DFT results

formula & symmetry & case & method & remark & result \\
\hline
V$_2$Mn$_3$Al & P4/mmm & - & r2SCAN & doubtful & lattice constant a 3.065 Å; lattice constant c 8.837 Å; density 5.874 g/cm³; mean distance to the nearest neighbour 2.597 Å \\
BaPbAl4S8 & P422 & -3% biaxial strain in the (100) plane & HSE06 & - & computed smallest direct gap 4.254 eV; energy relative to the unstrained cell 13.49 meV/atom; mean in-plane stress, positive in tension -2.971 GPa \\